With PBEsol, we obtain for AuBa$_6$Ca (I4/mmm) a formation energy of -0.05 eV/atom.